First-principles data

Q: What does PW91 give for GeO$_6$Si$_2$ (space group C2) (remark: doubtful: it includes the strain energy of another functional's geometry)?
A: The E$_{mix}$ (ref. GeO$_2$ and SiO$_2$, both P3121) is 11.98 meV/atom.